Compound; System; Functional; Remark; Shortest cobalt-iridium distance [Å]; Cobalt solute charge by Bader partitioning [e]; Increase in normal expansion over the pure, solute-free grain boundary [Å]
Co at the Σ5 (310)[001] symmetric tilt grain boundary in fcc Ir; substituted for Ir, areal solute concentration 1.07 atoms/nm²; DFT (r2SCAN); the solute's site lies off the boundary plane; 2.44; 0.56; -0.03